With optPBE-vdW, we obtain for the (100) surface of WCo2Ni in I-4m2 (7.1 Å film) an electron work function of 4.9 eV.
Calculations on a sheet of Ta2W3S10 in Cm (1 layer) with vdW-DF-C09 yield an electron work function of 6.0 eV.